First-principles data

Formula & Space group & Method & Remark & net magnetic moment μ [Bohr magnetons per atom] \\
\hline
YAu2Sn & Fm-3m & DFT (r2SCAN) & - & 0.00 \\
Ti3Cr4C7 & R-3m & DFT (PBEsol) & - & 0.00 \\
HgGe3Si4As2 & P-3m1 & r2SCAN+rVV10 & - & 0.00 \\
Pd2GeAs & Pmn21 & DFT (r2SCAN) & - & 0.00 \\
V2MoRe & Fm-3m & DFT (r2SCAN) & - & 0.00 \\
TmBiO3 & C2/c & hybrid DFT (HSE06) & 4f moments left out & 0.00 \\
PbBi2Te4 & C2/c & r2SCAN+rVV10 & - & 0.00 \\
ZrNb2SnH6 & I4/mmm & DFT (r2SCAN) & - & 0.00 \\
L-antimony(III) oxyfluoride & - & DFT (r2SCAN) & - & 0.00 \\
SrVF5 & P21/c & r2SCAN+U & the magnetic order is undecided & 0.00 \\
TiV3O8 & P1 & r2SCAN+U & - & 0.25 \\
PtZr4N3 & P63/mmc & DFT (r2SCAN) & - & 0.00 \\
CdAl2SnSb4 & I-4 & DFT (r2SCAN) & - & 0.00 \\
Li4Lu2HfPt9Be38 & P3m1 & DFT (r2SCAN) & - & 0.00 \\
Cs4NbInP4 & I222 & hybrid DFT (HSE06) & - & 0.00 \\
BeB4S7 & Cc & DFT (r2SCAN) & - & 0.00 \\
Mg2InB2 & R-3m & DFT (r2SCAN) & - & 0.00 \\
W3NiZn2C & Fd-3m & DFT (r2SCAN) & - & 0.00 \\
Al16SiAs15 & I-43m & DFT (r2SCAN) & - & 0.00 \\
InAl4Bi2Sb3 & I-4m2 & HSE06+D3 & - & 0.00 \\
Sr8Be2GeSi5B4O28 & P2 & DFT (r2SCAN) & - & 0.00 \\
YSnI & P4/nmm & DFT (r2SCAN) & - & 0.00 \\
Ag2TiS3 & P31m & r2SCAN+rVV10 & - & 0.00 \\
ZnSnSbP & Cc & r2SCAN+rVV10 & - & 0.00 \\
Sr3Nb3Mo4S14F3 & P1 & DFT (r2SCAN) & - & 0.00 \\
SnBiAsS & R3m & rev-vdW-DF2 & - & 0.00 \\
SnSbTe & P3m1 & r2SCAN+rVV10 & - & 0.00 \\
Mg4Al3O & R-3m & DFT (r2SCAN) & - & 0.00 \\
Cs5RbO & Immm & r2SCAN+rVV10 & the magnetic order is undecided & 0.01 \\
Ir3AlBi2 & P-62m & DFT (r2SCAN) & - & 0.00 \\
BaSrSn2Ge2Sb2As2 & P42 & hybrid DFT (HSE06) & - & 0.00 \\
ordered InAs0.5P0.5 & I-42d & r2SCAN+rVV10 & - & 0.00 \\